With DFT-r2SCAN, we obtain for Cd5SSe3Te in R3m (-1.2% uniaxial strain along [11-20]) a volume of 29 Å³/atom.